Within PBEsol on r2SCAN geometries, Mo<sub>Ir</sub> in Ir (space group Fm-3m) (remark: not checked against measurements) is found to have a dissolution energy of Mo, referenced to bulk Mo of -1.31 eV. Within r2SCAN+rVV10, one NO molecule in fluorosilicate glass (SiOF) with 7% F (modelled as Si36F8O68) (at one cell's lowest site, centred 2.95 Å from the nearest atom of the undisturbed glass, closest contact N to O 2.88 Å) (remark: not checked against measurements; the glass is a bond-switching model; the search can miss sites where the gas takes an electron or reacts) is found to have an energy of solution from the gas phase (negative if energetically favourable) of -0.33 eV and a zero-point energy correction to the solution energy of 0.03 eV. Within r2SCAN meta-GGA, an extra Co atom in amorphous SiO2 (charge +1, Fermi level at mid-gap, mean over cells' lowest sites) (remark: not checked against measurements; a learned potential made the glass) is found to have an E<sub>sol</sub> (ref. bulk Co) of 2.55 eV and a solution energy relative to an isolated Co atom of -2.07 eV. Y<sub>Si</sub> in nickel silicide NiSi (space group Pnma) was studied in r2SCAN meta-GGA (remark: not checked against measurements), where its Y impurity formation energy, referenced to bulk Y and bulk Si equals 1.17 eV.